LAK predicts that NbSnPb (space group Cc, no. 9) (remark: doubtful: it includes the strain energy of another functional's geometry) has a ΔH_mix relative to NbSn2 (Fddd) and NbPb2 (Fddd) of 10.70 meV/atom.